DFT results

r²SCAN gives CaEu2Al6Ge6 in P-31m (-3% biaxial strain in the (0001) plane) a density of states within about 0.4 eV of the Fermi energy of 0.823 states/eV per atom, a near-E_F spin polarization of 90.29 % and a largest on-site spin moment of 6.485 μB.
BEEF-vdW gives MnFe11Co4Pd2Ni2 in I4mm a density of states within about 0.4 eV of the Fermi energy of 0.944 states/eV per atom, a near-E_F spin polarization of -35.27 % and a largest on-site spin moment of 2.891 μB.
r²SCAN predicts that Mn1 S2 Se2 V2 in C2/m (parallel spin configuration) has a density of states within about 0.4 eV of the Fermi energy of 0.553 states/eV per atom, a near-E_F spin polarization of 14.36 % and a largest on-site spin moment of 3.467 μB.
TM predicts that Pu2C3-type yttrium sesquicarbide (+2.4% [001] uniaxial strain) has a density of states within about 0.4 eV of the Fermi energy of 0.348 states/eV per atom.
optB88-vdW gives Bi1 Ir1 O4 in C2/c a density of states within about 0.4 eV of the Fermi energy of 0.569 states/eV per atom.
GGA-PBEsol predicts that Au5 Bi2 Co1 Cu4 in Cm (at the lattice parameters of Ni5CoCu4Bi2) has a density of states within about 0.4 eV of the Fermi energy of 0.501 states/eV per atom, a near-E_F spin polarization of -26.94 % and a largest on-site spin moment of 0.668 μB.
SCAN+rVV10 predicts that Li2 O3 Ta1 in C2/m (atomic ordering with Immm symmetry) has a density of states within about 0.4 eV of the Fermi energy of 0.172 states/eV per atom.
r²SCAN gives Zr2FeIn3 in P63/mmc (on the lattice of Zr2FeAl3) a density of states within about 0.4 eV of the Fermi energy of 0.725 states/eV per atom and a near-E_F spin polarization of -5.22 %.